Simulation summary

Compound, Symmetry, Case, Theory, Remark, Result
quaternary Heusler CrFeCoGe, F-43m, -, HISS, -, density of electronic states g(E) within roughly 0.2 eV on either side of the Fermi level 0.404 states/eV per atom; spin polarization near EF 55.30 %; largest single-site spin moment (m_max) 3.561 Bohr magnetons
Zn2CdAl2, I4/mmm, -, r2SCAN+SOC, -, density of electronic states g(E) within roughly 0.2 eV on either side of the Fermi level 0.338 states/eV per atom
ZrPd3B, Pm-3m, -, DFT-r2SCAN, -, density of electronic states g(E) within roughly 0.2 eV on either side of the Fermi level 0.887 states/eV per atom
orthorhombic CaLuGaSi, "Amm2, #38", -, mBEEF, -, density of electronic states g(E) within roughly 0.2 eV on either side of the Fermi level 0.628 states/eV per atom
monoclinic Sn2TiSe4Te2, "C2/m, #12", at 1.5 GPa, rVV10, -, density of electronic states g(E) within roughly 0.2 eV on either side of the Fermi level 0.396 states/eV per atom
tetragonal Cu3Al2, "I4/mmm, #139", in the Pd3Al2 lattice, DFT-HSE06, -, density of electronic states g(E) within roughly 0.2 eV on either side of the Fermi level 0.156 states/eV per atom
orthorhombic ZrCd2, "Fddd, #70", -, DFT-r2SCAN, -, density of electronic states g(E) within roughly 0.2 eV on either side of the Fermi level 0.749 states/eV per atom; free-carrier plasma energy averaged over all directions 3.411 eV; orientationally averaged ρλ figure of merit 16.94 10⁻¹⁶ Ω m²
cubic Zr4AlN3, "Pm-3m, #221", -, DFT-PBEsol, -, density of electronic states g(E) within roughly 0.2 eV on either side of the Fermi level 0.352 states/eV per atom; arithmetic mean of the Voigt and Reuss shear moduli 105.4 GPa; Young's modulus (Voigt–Reuss–Hill average) 266.1 GPa; stiffness matrix element C11 393.1 GPa; stiffness matrix element C12 83.31 GPa; stiffness matrix element C44 81.10 GPa
orthorhombic LaYNiCu, "Amm2, #38", -, DFT (LDA), -, density of electronic states g(E) within roughly 0.2 eV on either side of the Fermi level 0.845 states/eV per atom
trigonal Ce2O2S, "P-3m1, #164", in the Sm2O2S lattice, DFT (LDA), -, density of electronic states g(E) within roughly 0.2 eV on either side of the Fermi level 2.291 states/eV per atom; spin polarization near EF 53.30 %; largest single-site spin moment (m_max) 0.569 Bohr magnetons
cubic Mn3Co, "Pm-3m, #221", -, r2SCAN+SOC, "doubtful: a missing or small moment may come from starting with too little spin, or none", density of electronic states g(E) within roughly 0.2 eV on either side of the Fermi level 1.299 states/eV per atom
MgFeNi2C, P4/mmm, -0.5% uniaxial strain along [100], PBEsol+SOC, -, density of electronic states g(E) within roughly 0.2 eV on either side of the Fermi level 0.495 states/eV per atom; largest single-site spin moment (m_max) 0.381 Bohr magnetons; largest orbital moment magnitude on any atom 0.036 Bohr magnetons
NbCrN, P4/nmm, +4.5% shear strain between [100] and [001], AM05, -, density of electronic states g(E) within roughly 0.2 eV on either side of the Fermi level 0.396 states/eV per atom; ΔE vs. the undeformed cell 8.421 meV/atom; stress in shear 5.439 GPa
orthorhombic V2Mn3Al, "Cmmm, #65", [100] axis strained uniaxially by -0.8%, r2SCAN+rVV10, doubtful, density of electronic states g(E) within roughly 0.2 eV on either side of the Fermi level 0.341 states/eV per atom; spin polarization near EF 61.19 %; largest single-site spin moment (m_max) 3.114 Bohr magnetons
RuAl, P2/m, -, DFT-r2SCAN, -, density of electronic states g(E) within roughly 0.2 eV on either side of the Fermi level 0.492 states/eV per atom; free-carrier plasma energy averaged over all directions 3.631 eV; orientationally averaged ρλ figure of merit 16.16 10⁻¹⁶ Ω m²
C54-TiSi2, -, -, r2SCAN+rVV10, -, density of electronic states g(E) within roughly 0.2 eV on either side of the Fermi level 0.342 states/eV per atom
tetragonal SnP, "I4mm, #107", -, DFT-r2SCAN, -, density of electronic states g(E) within roughly 0.2 eV on either side of the Fermi level 0.237 states/eV per atom; Fermi-surface average of vF 14.04 10⁵ m/s; arithmetic mean of the Voigt and Reuss shear moduli 42.40 GPa; Young's modulus (Voigt–Reuss–Hill average) 105.1 GPa; stiffness matrix element C11 172.6 GPa; stiffness matrix element C12 54.55 GPa
rhombohedral LiIrBi2O6, "R3, #146", "biaxially strained by -3.6% in the (11-20) plane, cell otherwise fixed", DFT-r2SCAN, -, density of electronic states g(E) within roughly 0.2 eV on either side of the Fermi level 0.454 states/eV per atom; ΔE vs. the undeformed cell 19.95 meV/atom; average in-plane stress (tensile positive) -7.603 GPa
tetragonal Cu4Sn, "I4/m, #87", "biaxially strained by +1.6% in the (001) plane, cell otherwise fixed", mBEEF, -, density of electronic states g(E) within roughly 0.2 eV on either side of the Fermi level 0.247 states/eV per atom; ΔE vs. the undeformed cell 1.362 meV/atom; average in-plane stress (tensile positive) 4.076 GPa
trigonal Hf2TiSe4Te2, "P3m1, #156", sheared by +6.75% between the [11-20] and [0001] axes, rVV10, -, density of electronic states g(E) within roughly 0.2 eV on either side of the Fermi level 0.277 states/eV per atom; ΔE vs. the undeformed cell 4.148 meV/atom; stress in shear 0.723 GPa
La2InCu, Fm-3m, -, DFT-HSE06, -, density of electronic states g(E) within roughly 0.2 eV on either side of the Fermi level 0.712 states/eV per atom; Fermi-surface average of vF 2.735 10⁵ m/s; arithmetic mean of the Voigt and Reuss shear moduli 19.50 GPa; Young's modulus (Voigt–Reuss–Hill average) 51.59 GPa; stiffness matrix element C11 68.49 GPa; stiffness matrix element C12 38.64 GPa
orthorhombic TaRuIrAl, "Pmmm, #47", -, PBEsol+SOC, -, density of electronic states g(E) within roughly 0.2 eV on either side of the Fermi level 0.495 states/eV per atom
rhombohedral SrAg4P2, "R-3m, #166", -, DFT-PBEsol, -, density of electronic states g(E) within roughly 0.2 eV on either side of the Fermi level 0.116 states/eV per atom; arithmetic mean of the Voigt and Reuss shear moduli 25.53 GPa; Young's modulus (Voigt–Reuss–Hill average) 69.08 GPa; stiffness matrix element C11 143.5 GPa; stiffness matrix element C12 75.73 GPa; stiffness matrix element C13 45.60 GPa
rhombohedral ZrV2C2, "R-3m, #166", -, DFT-PBEsol, -, density of electronic states g(E) within roughly 0.2 eV on either side of the Fermi level 0.434 states/eV per atom; arithmetic mean of the Voigt and Reuss shear moduli 110.4 GPa; Young's modulus (Voigt–Reuss–Hill average) 283.2 GPa; stiffness matrix element C11 403.7 GPa; stiffness matrix element C12 112.0 GPa; stiffness matrix element C13 129.6 GPa
hexagonal TiN, "P-6m2, #187", -, AM05+SOC, -, density of electronic states g(E) within roughly 0.2 eV on either side of the Fermi level 0.756 states/eV per atom; largest single-site spin moment (m_max) 0.331 Bohr magnetons; largest orbital moment magnitude on any atom 0.007 Bohr magnetons
cubic ZnSe, "Fm-3m, #225", (001) plane strained biaxially by +3%, mBEEF, -, density of electronic states g(E) within roughly 0.2 eV on either side of the Fermi level 0.287 states/eV per atom; Fermi-surface average of vF 3.806 10⁵ m/s; ΔE vs. the undeformed cell 12.35 meV/atom; average in-plane stress (tensile positive) 3.367 GPa
orthorhombic LaYPtRh, "Amm2, #38", -, DFT-r2SCAN, -, density of electronic states g(E) within roughly 0.2 eV on either side of the Fermi level 0.488 states/eV per atom; Fermi-surface average of vF 5.217 10⁵ m/s; free-carrier plasma energy averaged over all directions 4.188 eV; orientationally averaged ρλ figure of merit 16.37 10⁻¹⁶ Ω m²
hexagonal TiAgSn, "P63/mmc, #194", -, DFT-r2SCAN, -, density of electronic states g(E) within roughly 0.2 eV on either side of the Fermi level 0.757 states/eV per atom; free-carrier plasma energy averaged over all directions 2.564 eV; unscreened plasma energy in the basal plane 1.688 eV; unscreened plasma frequency along c 3.745 eV; orientationally averaged ρλ figure of merit 24.91 10⁻¹⁶ Ω m²; in-plane ρ0 × λ (⊥ c) 53.08 10⁻¹⁶ Ω m²
monoclinic Ta2GeSi3, "Cm, #8", -, DFT-r2SCAN, -, density of electronic states g(E) within roughly 0.2 eV on either side of the Fermi level 0.259 states/eV per atom; free-carrier plasma energy averaged over all directions 5.734 eV; orientationally averaged ρλ figure of merit 13.27 10⁻¹⁶ Ω m²
cubic TiNbTa4, "F-43m, #216", -, LDA (VWN), -, density of electronic states g(E) within roughly 0.2 eV on either side of the Fermi level 1.637 states/eV per atom
MgScPt, Cmcm, "-4.5% biaxial strain in the (001) plane, other dimensions held", rev-vdW-DF2, -, density of electronic states g(E) within roughly 0.2 eV on either side of the Fermi level 0.598 states/eV per atom; ΔE vs. the undeformed cell 65.11 meV/atom; average in-plane stress (tensile positive) -13.83 GPa
Hf2V3Pt, R-3m, -0.75% uniaxial strain along [0001], DFT-r2SCAN, -, density of electronic states g(E) within roughly 0.2 eV on either side of the Fermi level 0.787 states/eV per atom; ΔE vs. the undeformed cell 0.743 meV/atom; applied uniaxial stress (σ > 0 for tension) -1.771 GPa